Calculated properties

Within PBEsol, CsNa2TaS4 [I-42m] is found to have a calculated energy gap of 2.53 eV.

A (111) surface slab of Ga1 Mg3 (thickness t ≈ 12 Å) was studied in MVS, where its calculated energy gap equals 0.00 eV.

Within GAM, monoclinic Cu2 Hg1 Se3 Sn1 Te1 [Cm] is found to have a calculated energy gap of 0.00 eV.

tetragonal Fr4 Hf1 Te4(110) surface [I-42m] (slab thickness = 5.5 Å) was studied in PBEsol, where its calculated energy gap equals 1.79 eV.

Within TASK, a (001) film of CdHgTe2 (about 12 Å thick (on the ordered crystal's own axes), with S for the outermost Te) is found to have a calculated energy gap of 1.12 eV.

β-SrCN2(10-10) surface (slab thickness = 4.6 Å) was studied in HISS, where its calculated energy gap equals 3.53 eV.

tetragonal Co1 P1 Rh1(100) surface [P4/nmm] (slab thickness = 19.2 Å) was studied in HSE06, where its calculated energy gap equals 0.00 eV.

The (010) surface of MgHgSe2 [Cm] (6.4 Å film) was studied in PBEsol, where its calculated energy gap equals 1.53 eV.

hexagonal In1 Mg1 Ni2(10-10) surface [P63/mmc] (slab thickness = 3.7 Å) was studied in r²SCAN+rVV10, where its calculated energy gap equals 0.00 eV.

The (100) surface of Al5As3Sb2 [Imm2] (8.3 Å film) was studied in optPBE-vdW, where its calculated energy gap equals 1.11 eV.

monoclinic Ag3 Na2 P2 Rb1 [C2/m] was studied in HSE06, where its calculated energy gap equals 1.24 eV.

Within HISS, orthorhombic C1 Mo2(010) surface [Pnnm] (slab thickness = 10.4 Å) is found to have a calculated energy gap of 0.00 eV. Experiment gives bulk C1 Mo2 (phase not stated) a band gap of 0 eV (a metal, no gap).

cubic Ir1 Nb1 Ti1 V1(110) surface [F-43m] (slab thickness = 6.5 Å) was studied in HSE06, where its calculated energy gap equals 0.00 eV.

Within BEEF-vdW, rhombohedral Pt3 Zn2(10-11) surface [R-3m] (slab thickness = 4.8 Å) is found to have a calculated energy gap of 0.00 eV.

A (001) surface slab of Ge1 Mn1 Zr1 (about 14 Å thick, orientation given in the ordered crystal's axes, with hafnium in place of the outermost zirconium) was studied in HSEsol, where its calculated energy gap equals 0.00 eV.

monoclinic Ag1 O2 Pd1(100) surface [C2/m] (slab thickness = 17.2 Å) was studied in MS0, where its calculated energy gap equals 0.38 eV.

The (001) surface of LaAgZn2 [Pnma] (15.3 Å film) was studied in HSE06, where its calculated energy gap equals 0.00 eV.

A (11-20) surface slab of Cl2 Cu1 K1 (about 10 Å thick, orientation given in the ordered crystal's axes, with sodium in place of the outermost potassium) was studied in vdW-DF2, where its calculated energy gap equals 2.92 eV.

Within PBEsol, orthorhombic La2 Ni1 Sn4(010) surface [Amm2] (slab thickness = 11.3 Å) is found to have a calculated energy gap of 0.00 eV.

Within r2SCAN, cubic Mg1 Rh1 Ru1 Zr1(110) surface [F-43m] (slab thickness = 4.5 Å) is found to have a calculated energy gap of 0.00 eV.

Cs2Mg2Zn6AsP5 [Fmm2] was studied in r²SCAN0, where its calculated energy gap equals 2.19 eV.

Within PBEsol, a (10-10) surface slab of Ga1 Mn3 (approximately 9 Å thick, with In on the outermost Ga sites) (remark: doubtful) is found to have a calculated energy gap of 0.00 eV.

tetragonal Ge2 S8 Si1 Sn1 [P-4] was studied in AM05, where its calculated energy gap equals 2.37 eV.

Within HISS, cubic Fe3 Mn5 Nb8 [Pm-3m] is found to have a calculated energy gap of 0.00 eV.